{"formula": "Ti2TaFe", "sg": "No. 139", "xc": "PET-OMat-S (machine-learned potential)", "bulk modulus [GPa]": 150}
{"formula": "Ni5In3", "sg": "No. 65", "case": "+1.6% biaxial strain in the (010) plane", "xc": "AM05", "electronic DOS in a window of about ±0.2 eV centered on the Fermi energy [states/eV per atom]": 0.597}
{"formula": "Ag2MnGeO5", "sg": "No. 129", "xc": "PBE+U", "net magnetization [μB/atom]": 0.3}
{"formula": "CrFe3Te4", "sg": "No. 215", "xc": "DFT (PBEsol)", "density ρ [g/cc]": 6.723, "average distance from each atom to its closest neighbor [Å]": 2.498, "unit-cell parameter a [Å]": 5.649, "average distance from the Fe site to its 4 nearest neighbors [Å]": 2.488}